Computed values

Q: What does DFT (r2SCAN) give for a Ga atom (bonded to 4 O; 3.96 Å from the defect) at an O vacancy with one H 3.4 Å away (charge +1; as H on metal; the missing O was bonded to 2 Ga and 1 Zn; the metals nearest to the vacant site are Ga at 1.7 Å, Ga at 2.0 Å, Zn at 2.1 Å, Ga at 3.3 Å and Zn at 3.4 Å) in Ga-Zn-O in the amorphous phase (Ga:Zn at. ratio 2:1) (remark: not checked against measurements; a learned potential made the glass; without the cell's charged background, about 0.2 eV higher per unit of positive charge; with the core hole its sign may differ)?
A: The initial-state Ga 1s binding energy relative to the average for gallium in the defect-free film is 0.02 eV and the initial-state chemical shift of the Ga 1s XPS binding energy from the same atom's defect-free value is 0.28 eV.

Q: What does DFT (r2SCAN) give for a Ga atom (bonded to 5 O; 2.47 Å from the defect) at interstitial H (charge +1; as a hydroxyl; nearest metals Ga at 2.3 Å, Ga at 2.5 Å, Ga at 2.5 Å, Ga at 2.7 Å and Ga at 3.2 Å) in In-Ga-O in the amorphous phase (In:Ga at. ratio 1:5) (remark: not checked against measurements; a learned potential made the glass; without the cell's charged background, about 0.2 eV higher per unit of positive charge; with the core hole its sign may differ)?
A: The initial-state Ga 1s binding energy relative to the average for gallium in the defect-free film is -0.12 eV and the initial-state chemical shift of the Ga 1s XPS binding energy from the same atom's defect-free value is 0.20 eV.

Task: estimate the DFT (r2SCAN) result for a Ga atom (with a share of the trapped electrons; neighbours O at 1.86, 1.88 and 1.89 Å; nearest metal Zn at 2.59 Å; 1.56 Å from the defect) at an O vacancy with one H 2.4 Å away (charge -1; as H on metal; the missing O was bonded to 1 Ga and 2 Zn; the metals nearest to the vacant site are Zn at 1.5 Å, Ga at 1.6 Å, Zn at 1.6 Å, Zn at 3.5 Å and Ga at 3.6 Å) in InGaZnO₄ (amorphous, low density, 5.24 g/cm³) (remark: not checked against measurements; a learned potential made the glass; metals trap two of the electrons, and in HSE06 such forms are almost never as stable as charge +1; without the cell's charged background, about 0.2 eV higher per unit of positive charge; with the core hole its sign may differ).
Answer: initial-state Ga 1s binding energy relative to the average for gallium in the defect-free film -0.44 eV and initial-state chemical shift of the Ga 1s XPS binding energy from the same atom's defect-free value 0.30 eV

Task: estimate the DFT (r2SCAN) result for a Ga atom (bonded to 4 O; 3.47 Å from the defect) at an O vacancy (charge 0; the missing O was bonded to 3 Ga; nearest metals Ga at 1.5 Å, Ga at 1.7 Å, Ga at 2.5 Å, Ga at 3.3 Å and Ga at 3.5 Å) in amorphous In-Ga-Zn oxide (In:Ga:Zn = 1:4:1) (remark: not checked against measurements; a learned potential made the glass; with the core hole its sign may differ).
Answer: initial-state Ga 1s binding energy relative to the average for gallium in the defect-free film 0.24 eV and initial-state chemical shift of the Ga 1s XPS binding energy from the same atom's defect-free value 0.06 eV

Task: estimate the DFT (r2SCAN) result for a Ga atom (bonded to 5 O; 3.60 Å from the defect) at an O vacancy (charge +2; the missing O was bonded to 2 In and 1 Ga; nearest metals Ga at 2.0 Å, In at 2.0 Å, In at 2.5 Å, In at 3.4 Å and In at 3.4 Å) in amorphous In-Ga oxide (In:Ga = 2:1) (remark: not checked against measurements; a learned potential made the glass; without the cell's charged background, about 0.2 eV higher per unit of positive charge; with the core hole its sign may differ).
Answer: initial-state Ga 1s binding energy relative to the average for gallium in the defect-free film 0.15 eV and initial-state chemical shift of the Ga 1s XPS binding energy from the same atom's defect-free value 0.11 eV

Q: What does DFT (r2SCAN) give for a Ga atom (bonded to 4 O; 3.08 Å from the defect) at an O vacancy (charge 0; the missing O was bonded to 3 Ga; nearest metals Ga at 1.2 Å, Ga at 1.7 Å, Ga at 2.6 Å, Ga at 3.1 Å and Ga at 3.1 Å) in Ga-Zn-O in the amorphous phase (Ga:Zn at. ratio 5:1) (remark: not checked against measurements; a learned potential made the glass; includes a lasting rearrangement of the glass; with the core hole its sign may differ)?
A: The initial-state Ga 1s binding energy relative to the average for gallium in the defect-free film is -0.04 eV and the initial-state chemical shift of the Ga 1s XPS binding energy from the same atom's defect-free value is 0.00 eV.

Q: What does DFT (r2SCAN) give for a Ga atom (neighbours O at 1.85, 1.87, 1.92, 2.01 and 2.04 Å; nearest metal Ga at 2.78 Å) in amorphous form of Ga₂O₃ (melt-quench model no. 6, without defects) (remark: not checked against measurements; a learned potential made the glass)?
A: The initial-state Ga 1s binding energy relative to the average for gallium in the defect-free film is -0.29 eV.

Q: What does DFT (r2SCAN) give for a Ga atom (bonded to 5 O; 3.96 Å from the defect) at an O vacancy holding two H (charge 0; as two H on metals; the missing O was bonded to 3 Ga; nearest metals Ga at 1.9 Å, Ga at 2.3 Å, Ga at 2.7 Å, Ga at 3.0 Å and Ga at 3.3 Å) in In-Ga-O in the amorphous phase (In:Ga at. ratio 1:2) (remark: not checked against measurements; a learned potential made the glass; includes a lasting rearrangement of the glass; with the core hole its sign may differ)?
A: The initial-state Ga 1s binding energy relative to the average for gallium in the defect-free film is -0.01 eV and the initial-state chemical shift of the Ga 1s XPS binding energy from the same atom's defect-free value is -0.04 eV.

Q: What does DFT (r2SCAN) give for a Ga atom (with a share of the trapped electrons; neighbours O at 1.93, 1.96 and 2.00 Å; nearest metal In at 2.80 Å; 1.57 Å from the defect) at an O vacancy (charge 0; the missing O was bonded to 3 In and 1 Ga; nearest metals Ga at 1.6 Å, In at 2.1 Å, In at 2.6 Å, In at 2.6 Å and Ga at 3.6 Å) in In-Ga-O in the amorphous phase (In:Ga at. ratio 1:1) (remark: not checked against measurements; a learned potential made the glass; with the core hole its sign may differ)?
A: The initial-state Ga 1s binding energy relative to the average for gallium in the defect-free film is 0.47 eV and the initial-state chemical shift of the Ga 1s XPS binding energy from the same atom's defect-free value is -0.13 eV.

Q: What does DFT (r2SCAN) give for a Ga atom (bonded to 4 O; 2.98 Å from the defect) at an O vacancy (charge +2; the missing O was bonded to 2 Ga and 1 Zn; nearest metals Zn at 1.8 Å, Ga at 2.0 Å, Ga at 2.4 Å, Ga at 3.0 Å and Zn at 3.2 Å) in Ga-Zn-O in the amorphous phase (Ga:Zn at. ratio 1:1) (remark: not checked against measurements; a learned potential made the glass; without the cell's charged background, about 0.2 eV higher per unit of positive charge; with the core hole its sign may differ)?
A: The initial-state Ga 1s binding energy relative to the average for gallium in the defect-free film is 0.43 eV and the initial-state chemical shift of the Ga 1s XPS binding energy from the same atom's defect-free value is 0.18 eV.